Calculated properties

- SrCoGe2O6 [C2/c], (001) surface, 10.5 Å film: r2SCAN meta-GGA (remark: doubtful: the result may have an error that comes from the set-up or the analysis) maximum atom-resolved spin moment 2.634 Bohr magnetons
- double perovskite Sr2CuOsO6: HSE06 hybrid DFT maximum atom-resolved spin moment 1.074 Bohr magnetons
- Fe3AlN4 [R3m]: DFT (PBEsol) (remark: doubtful) maximum atom-resolved spin moment 0.204 Bohr magnetons
- Mg2PbMnO6 [R3]: SCAN+rVV10 maximum atom-resolved spin moment 2.747 Bohr magnetons